First-principles data

r2SCAN on r2SCAN+rVV10 geometries run on clean InP(110), O atom (bonded to H and O) of intact adsorbed H2O2, surface coverage 0.68 nm⁻² (remark: at best metastable, as a reacted form is lower; less sure, as electrons probably drifted into a level that the hole pulls down) finished: Bader atomic charge q(O) in the core-hole final state, hole charge counted = -0.40 e, gain in QTAIM electron population of the adsorbate due to the core hole (exaggerates the charge transfer) = 0.59
r2SCAN on r2SCAN+rVV10 geometries run on α-cristobalite SiO2(101) with 4.9 single silanols per nm², surface O atom (bonded to Si, and to In of the adsorbate; 0.4 Å below the adsorbate-free surface's top heavy atom) beside the adsorbed product of the step O-InCl2* + Sb(SiMe3)3 → O-InCl(Sb(SiMe3)2)* + SiMe3Cl (earlier: InCl3 monomer binds at O-H and loses Cl as HCl), coverage 0.61 per nm² (remark: the product may have lower forms) finished: atoms-in-molecules (AIM) charge on O in the ground state = -1.48 e